Computed values

* tetragonal ReFeSr2O6, (100) surface plane, 11.0-Å-thick slab: r2SCAN+rVV10 (remark: doubtful) largest spin moment on one atom 3.665 μB